[AM05] monoclinic Au8 Cu2 Mn1 (space group C2/m, #12), (001) surface plane, thickness t = 12.1 Å: net magnetic moment μ = 0.38 μB per atom